First-principles data

At the DFT (r2SCAN) level, a Ga atom (neighbours O at 1.84, 1.86 and 1.89 Å; H at 1.65 Å; nearest metal Zn at 2.86 Å; 1.65 Å from the defect) at an O vacancy holding two H (charge 0; as two H on metals; the missing O was bonded to 1 In and 2 Ga; nearest metals Ga at 1.6 Å, In at 2.2 Å, Ga at 2.5 Å, Zn at 2.9 Å and Ga at 3.6 Å) in low-density non-crystalline InGaZnO4 (mass density 5.53 g/cm³) (remark: not checked against measurements; a learned potential made the glass; with the core hole its sign may differ) shows an initial-state Ga 1s core-level binding energy shift relative to the Ga average in the defect-free film of 0.17 eV and an initial-state gallium 1s core-electron binding energy minus that of the same atom without the defect of 0.09 eV.